{"formula": "reaction Ir(C2H4)2(acac)* → Ir(C2H4)(acac)* + C2H4* on Ir(111) precovered with 15.5 Zn per nm²", "case": "1.61 nm² cell, acac: acetylacetonate", "xc": "rev-vdW-DF2", "length of the breaking Ir-C bond in the transition state [Å]": 2.97, "magnitude of the imaginary vibrational wavenumber at the saddle point, slab kept rigid [cm⁻¹]": 81, "Bader charge on the adsorbate in the transition state (net) [e]": -0.53, "ΔZPE‡ (forward) [eV]": -0.11}